Simulation summary

Q: What does LAK with a full core hole on r²SCAN geometries give for an O atom (neighbours Ga at 1.88 Å (which has 4 O), In at 2.13 Å (5 O), In at 2.20 Å (5 O), In at 2.59 Å (4 O); 2.74 Å from the defect) at an O vacancy (charge 0; the missing O was bonded to 2 In and 1 Zn; nearest metals In at 2.0 Å, Zn at 2.1 Å, In at 2.6 Å, In at 2.7 Å and Ga at 3.4 Å) in amorphous 3:1:1 indium-gallium-zinc oxide (remark: such values missed their lab check; a learned potential made the glass; it may ionize in a larger cell)?
A: The O K-edge XAS onset shift vs. the same atom in the defect-free structure is -0.55 eV and the O K-edge absorption centroid shift relative to the same atom without the defect is -0.30 eV.

Task: estimate the r²SCAN result for an Al atom (bonded to 3 O at 1.76 to 1.81 Å and 1 N at 1.87 Å; bonded to the added N; 3.1 Å into the amorphous Al2O3 from the electrode's outer plane) at interstitial N (1.3 Å outside the electrode's outer plane) in a stack of metal-insulator-metal stack (amorphous Al2O3, Mo(110) electrodes, O excess of 6.2 atoms/nm²) (remark: one small model of the interface; the stack has a lower, rebuilt form; includes a wider rearrangement of the stack).
Answer: ground-state Bader charge of Al 2.56 e and occupancy gain of the atom carrying the core hole (states within about ±1 eV of E_F) 0.02

Task: estimate the r²SCAN result for Si substituting for Ti at the (101) twin boundary in C54 TiSi2 (1.24 solute atoms per nm², with a the shortest axis and c the longest).
Answer: minimum Si-Si distance 2.43 Å, minimum Si-Ti distance 2.68 Å, Bader partial charge on the Si solute -0.12 e and additional expansion perpendicular to the boundary plane vs. the clean boundary -0.02 Å

Task: estimate the r²SCAN+rVV10 result for the reaction HF(g) → F(surface) + 1/2 H2(g) on F-covered Mo(100) at a coverage of 15.2 F atoms/nm², starting from the clean surface (cell area 0.79 nm²) (remark: this method missed its lab check; r2SCAN+rVV10's magnetism here may be an artefact).
Answer: mean energy of reaction for building up this coverage from zero -1.43 eV

Q: What does PBEsol give for t-phase Hf0.5Zr0.5O2 (space group P42/nmc) with 6.25 cation% Ge (in-plane lattice fixed to the polar phase's (111) plane at +3% biaxial strain, most stable orientation of this phase, one Hf15Zr15Ge2O64 special quasirandom structure) (remark: the same calculation in r2SCAN+rVV10 missed its lab check; the tetragonal cell is distorted, and is tetragonal only on average)?
A: The mean static relative permittivity at constant strain is 34.0, the out-of-plane static dielectric constant (constant strain, fourfold axis ~55° from the surface normal) is 27.6, the lowest principal static dielectric constant at constant strain is 21.4, the intermediate principal static κ at fixed strain is 30.4 and the largest principal static ε_r at constant strain is 50.2.

Task: estimate the RPBE on rescaled rev-vdW-DF2 geometries result for hydrogen outdiffusion at the copper (100) surface (1.7 hydrogen atoms per square nanometer, reaching the best surface site from the best buried site no deeper than 2.15 Å).
Answer: overall barrier height excluding zero-point energy 0.30 eV

Q: What does r²SCAN+rVV10 give for a rutile TiO2 supercell (8 formula units) containing 2 interstitial H plus 1 Sr substituting for Ti (space group Cm, lowest-energy configuration sampled, fully relaxed at zero pressure) (remark: not checked against measurements; the rutile cell is partly reconstructed)?
A: The fractional contribution of oxygen to the valence band edge is 0.98 and the fractional contribution of titanium to the conduction band edge is 0.96.

Q: What does LDA give for wz-AlN:Ca,Ti with 8.33% Ca and 8.33% Ti as percentages of all cation sites ((0001) film, +3% epitaxial strain, one Al40Ca4Ti4N48 SQS supercell) (remark: the same calculation in r2SCAN+rVV10 missed its lab check)?
A: The optical dielectric constant normal to the c-axis is 5.17 and the ion-clamped dielectric constant parallel to c is 5.50.

Task: estimate the r²SCAN on r²SCAN+rVV10 geometries result for substitutional strontium at the Hf site in the 180° polarization domain wall lying on (010) in Pca2_1 HfO2 (DW type: locally Pbca with tetragonal pattern inverted and no polar-layer offset, charge: -2, defect position in nonpolar parent cell: (0, 0, 0), DW area per defect: 106 Å²) (remark: not checked against measurements; uncorrected for its images' field, which can attract the wall).
Answer: defect–domain-wall binding energy (positive = attractive) 0.110 eV and absolute value of the defect energy difference between the two domains 0.001 eV

Q: What does r²SCAN+rVV10 give for one He atom in GeS2 (amorphous) (at one supercell's bottleneck, with a closest He–S contact of 2.75 Å and its centre 2.71 Å from the nearest atom of the empty host) (remark: a learned potential made the glass)?
A: The distance covered in the barrier-crossing hop is 3.5 Å, the max. net displacement of a matrix atom in the diffusion jump is 0.2 Å, the single-hop migration barrier from the shallower site (coarser settings) is 0.06 eV and the single-jump E_a from the more stable side (coarser settings) is 0.07 eV.

Q: What does r²SCAN+rVV10 give for the reaction O-H* + Hf(NMe2)4 → O-Hf(NMe2)3* + HNMe2 (Hf(NMe2)4 = tetrakis(dimethylamido)hafnium) at a full inhibitor layer of hexanethiol (bound by HexSH + OH* → C6H13S* + H2O; 4.2 per nm²) on amorphous HfO2 with 6.7×10¹⁴ OH/cm² (supercell area of 1.19 nm²) (remark: one patch of a glass that a learned potential made)?
A: The transition-state H–N distance (reacting atoms) is 1.46 Å, the transition-state Hf–O distance (reacting atoms) is 2.33 Å, the transition-state O–H distance (reacting atoms) is 1.12 Å and the transition-state Hf–N distance (reacting atoms) is 2.22 Å.

Task: estimate the HSE06 result for the Al interstitial in ferroelectric LiTaO3 (#161) (remark: a lower state may be missing; a less sure level; may be too deep; the host's gap is unsure; the guest may have taken a host atom's site; this method missed its lab check).
Answer: (3+/2+) triple donor level above the valence band 5.10 eV and (3+/2+) triple donor level below the conduction band 0.39 eV